Calculated properties

## isolated Cu adatom on Ru(0001) covered with 0.25 ML of S
r2SCAN+rVV10 results
remark: the added element's arrangement is assumed
shortest distance to an S atom at the transition state of the lowest-barrier hop: 2.21 angstrom
hTS of the easiest hop (zero at the clean surface's outermost atom): 0.34 angstrom
atoms-in-molecules (AIM) charge at the saddle point of the minimum-barrier hop: 0.31 e
magnitude of the adatom's Hirshfeld magnetic moment (spin only) at the easiest hop's transition state: 0.00 μ_B

## single Ag adatom on one-layer MoS2
r2SCAN+rVV10 results
shortest distance to an S atom at the transition state of the lowest-barrier hop: 2.63 angstrom
hTS of the easiest hop (zero at the clean surface's outermost atom): 2.09 angstrom
atoms-in-molecules (AIM) charge at the saddle point of the minimum-barrier hop: 0.26 e
magnitude of the adatom's Hirshfeld magnetic moment (spin only) at the easiest hop's transition state: 0.46 μ_B

## isolated Cu adatom on Rh(111) covered with 0.25 ML of S
GGA-PBEsol results
remark: the added element's arrangement is assumed
shortest distance to an S atom at the transition state of the lowest-barrier hop: 2.17 angstrom
hTS of the easiest hop (zero at the clean surface's outermost atom): 0.36 angstrom
atoms-in-molecules (AIM) charge at the saddle point of the minimum-barrier hop: 0.35 e
magnitude of the adatom's Hirshfeld magnetic moment (spin only) at the easiest hop's transition state: 0.00 μ_B

## isolated Ru adatom on Ir(111) covered with 0.25 ML of S
r2SCAN+rVV10 results
remark: functionals disagree on its spin; the added element's arrangement is assumed
shortest distance to an S atom at the transition state of the lowest-barrier hop: 2.16 angstrom
hTS of the easiest hop (zero at the clean surface's outermost atom): 0.25 angstrom
atoms-in-molecules (AIM) charge at the saddle point of the minimum-barrier hop: 0.43 e
magnitude of the adatom's Hirshfeld magnetic moment (spin only) at the easiest hop's transition state: 1.59 μ_B

## a single Mo adatom on monolayer WS2
r2SCAN+rVV10 results
remark: functionals disagree on its spin
shortest distance to an S atom at the transition state of the lowest-barrier hop: 2.69 angstrom
hTS of the easiest hop (zero at the clean surface's outermost atom): 2.19 angstrom
atoms-in-molecules (AIM) charge at the saddle point of the minimum-barrier hop: 0.40 e
magnitude of the adatom's Hirshfeld magnetic moment (spin only) at the easiest hop's transition state: 5.10 μ_B

## a single Mo adatom on Cu(111) with a quarter monolayer of S
r2SCAN+rVV10 results
remark: the added element's arrangement is assumed
shortest distance to an S atom at the transition state of the lowest-barrier hop: 2.40 angstrom
hTS of the easiest hop (zero at the clean surface's outermost atom): 0.48 angstrom
atoms-in-molecules (AIM) charge at the saddle point of the minimum-barrier hop: 0.93 e
magnitude of the adatom's Hirshfeld magnetic moment (spin only) at the easiest hop's transition state: 3.01 μ_B

## one titanium atom adsorbed on a 1T-phase HfS2 monolayer
r2SCAN+rVV10 results
remark: may depend on the cell and k-mesh
nearest-neighbor S distance at the lowest-energy site: 2.34 angstrom
adatom height at the lowest-energy site, relative to the outermost atom of the clean surface: 0.93 angstrom
Bader charge at the most stable site: 1.32 e
abs(ms) of the adatom from Hirshfeld partitioning, lowest-energy adsorption site: 1.55 μ_B